* amorphous InGaZnO4 of low density (4.75 g/cm³), Zn atom (bonded to 4 O; 3.99 Å from the defect) at an O vacancy (charge +2; the missing O was bonded to 2 In and 1 Ga; nearest metals In at 2.1 Å, In at 2.3 Å, Ga at 2.7 Å, Ga at 3.3 Å and Ga at 3.9 Å): HSE06 on r2SCAN geometries (remark: such values missed their lab check; a learned potential made the glass) C_Q(⁶⁷Zn) 23.2 MHz